Calculations on Fe1 Mn1 V2 [Fm-3m, #225] with GGA-PBEsol yield a lowest q = 0 optical phonon frequency ν_opt (minus sign if imaginary) of 219.1 cm⁻¹.
With LDA, we obtain for Bi1 In4 Sb2 Se1 [I-42m, #121] a density of states within about 0.2 eV of the Fermi energy of 0.259 states/eV per atom.
With HSE06, we obtain for C1 Ni1 V1 [P-62m, #189] a magnetization M of 0.3 Bohr magnetons per atom.
With GGA-PBEsol, we obtain for Ag1 Cu2 P1 S4 [Pmn21, #31] (-0.8% equibiaxial strain in (001)) a lowest q = 0 optical phonon frequency ν_opt (minus sign if imaginary) of 41.03 cm⁻¹.
Calculations on wurtzite CdTe [P63mc] (+4.5% shear strain between [11-20] and [1-100]) with GGA-PBEsol yield an elastic strain energy of 2.848 meV/atom and a shear stress component of 0.592 GPa.
Calculations on Cs1 Li1 Mg1 Te2 [I-4m2, #119] with SCAN+rVV10 yield an electron effective mass m* of 0.38 m_e.
With r²SCAN, we obtain for BaLa3Zn2 [P4mm] a formation enthalpy of -0.2 eV atom⁻¹.
With HSE06, we obtain for Al2 Co2 Ge1 [P-3m1, #164] a theoretical VBM–CBM gap of 0.0 eV.
With r²SCAN, we obtain for MgLu3O [Pm-3m] (remark: without LO-TO splitting) a highest phonon wavenumber at q = 0 (without LO–TO splitting) of 367 cm⁻¹.
With r²SCAN, we obtain for Bi2 Cu1 La1 [P4/nmm, #129] a lowest q = 0 optical phonon frequency ν_opt (minus sign if imaginary) of 18.44 cm⁻¹.
With r²SCAN+SOC, we obtain for Ba2 Ca4 Ge1 Si3 Sr2 [I4mm, #107] a mean atomic volume of 33 Å3/atom.
With LDA, we obtain for Br3 Cs1 Pd1 [C2/m, #12] a formation enthalpy of -1.2 eV atom⁻¹.
Calculations on NbP4 [C2/c] with PET-MAD-S 1.6 (machine-learned potential) (remark: without LO-TO splitting) yield a highest phonon wavenumber at q = 0 (without LO–TO splitting) of 482 cm⁻¹.
Calculations on Al2 Ga1 In1 O6 [Cm, #8] with SevenNet-0 (machine-learned potential) yield a B0 of 148 GPa.
With HSE06, we obtain for Al1 Co2 Ge1 [P4/mmm, #123] (remark: without LO-TO splitting) a highest phonon wavenumber at q = 0 (without LO–TO splitting) of 344 cm⁻¹.
Calculations on In1 N4 Sc1 Y2 [Cmmm, #65] (-1.2% equibiaxial strain in (001)) with GGA-PBEsol (remark: without LO-TO splitting) yield a highest phonon wavenumber at q = 0 (without LO–TO splitting) of 629 cm⁻¹.
With r²SCAN, we obtain for C2 Ga1 O6 Rb1 [R-3, #148] an electron effective mass m* of 1.06 m_e.
Calculations on Ag2 Ba1 S4 V1 [I222, #23] with PET-OMat-S (machine-learned potential) yield a mean atomic volume of 24 Å3/atom.
With PBEsol+SOC, we obtain for Cr2 Fe1 Mo1 [R-3m, #166] a magnetization M of 0.0 Bohr magnetons per atom.
With GGA-PBEsol, we obtain for Cd2 Mg1 Sn1 [P4/mmm, #123] (in the unit cell of MgAg2Sn) a room-temperature resistivity of 5 micro-ohm cm.
With G0W0+BSE, we obtain for NaAlHf2O6 [R3] a ground-state direct-exciton binding energy of 1.137 eV, a spectral position of the lowest-energy bright exciton of 6.566 eV and a refractive index at 589 nm including excitonic effects of 1.917.
With r²SCAN, we obtain for Al3 As3 In2 P2 [R3m, #160] (+1% equibiaxial strain in (0001)) an εs of 11.
Calculations on S1 Sb2 [P4/nmm, #129] with HSE06+D3(BJ) (remark: without LO-TO splitting) yield a highest phonon wavenumber at q = 0 (without LO–TO splitting) of 247 cm⁻¹.
Calculations on Al1 Ca1 Pt1 Sr1 [R3m, #160] with GGA-PBEsol (remark: without LO-TO splitting) yield a highest phonon wavenumber at q = 0 (without LO–TO splitting) of 319 cm⁻¹.
Calculations on Pb4 Se2 Sn1 Te3 [R3m, #160] (-1.5% equibiaxial strain in (0001)) with optB86b-vdW yield a theoretical VBM–CBM gap of 0.2 eV.
Calculations on Cu3 Mg2 Sb1 [R-3m, #166] with GGA-PBEsol yield a C33 of 115.8 GPa, a C44 of 37.67 GPa, a νH of 0.318, a longitudinal sound speed in the polycrystalline material of 4.687 km/s, a shear sound speed (polycrystalline) of 2.420 km/s and an elastic-constant Debye temperature TD of 319.2 K.
With GGA-PBEsol, we obtain for Cr1 Rb1 S2 [R3m, #160] (+1% equibiaxial strain in (10-10)) a maximum spin magnetic moment on a single atom of 2.851 μ_B, an elastic strain energy of 1.550 meV/atom and a mean biaxial stress (tension positive) of 1.181 GPa.
Calculations on LiHfPtGa [F-43m] with HSE06 yield a C44 of 118.7 GPa, a νH of 0.272, a longitudinal sound speed in the polycrystalline material of 4.596 km/s, a shear sound speed (polycrystalline) of 2.572 km/s and an elastic-constant Debye temperature TD of 343.2 K.
Calculations on Cd3 S3 Te1 Zn1 [Pm, #6] with GGA-PBEsol yield a B0 of 58 GPa.
Calculations on Ti2Pt2PbSi [R3m] (on the lattice of Ti2Pt2GeSi) with GW (G₀W₀@r²SCAN) yield a theoretical minimum direct energy gap of 1.708 eV.
Calculations on Mg1 O6 Te1 Ti1 [P312, #149] with LDA (remark: doubtful: it includes the strain energy of another functional's geometry) yield a formation enthalpy of -2.4 eV atom⁻¹.
Calculations on HfFe5 [F-43m] with PET-OMat-S (machine-learned potential) yield a formation enthalpy of -0.1 eV atom⁻¹.